Computed values

We ran r2SCAN on NbZr2Y (space group P4/mmm, tetragonal) and found that its average Bader volume of Y is 20.9 Å3, its average Bader volume of Zr is 24.7 Å3 and its average Bader volume of Nb is 26.0 Å3. When SrLaGe3 (space group Cmcm) is calculated with r2SCAN, the reflectivity at 450 nm is 44 %, the reflectivity at 550 nm is 39 %, the reflectivity at 633 nm is 47 % and the reflectivity at 650 nm is 50 %. When ZrCu2RbCl8 (space group P-1, triclinic) is calculated with r2SCAN+rVV10, the valence-band separation Ev1 − Ev2 within the VBM spin channel is 0.27 eV. We ran r2SCAN on MnMgLa2Se5 (space group Cmc2_1, orthorhombic) and found that its antiferromagnetic ordering temperature is 34 K, its magnetic transition temperature (MFA) is 159 K, its Curie–Weiss θ is -166 K, its energy width of the spin-wave spectrum is 17 meV and its maximum magnon velocity is 11 km s⁻¹.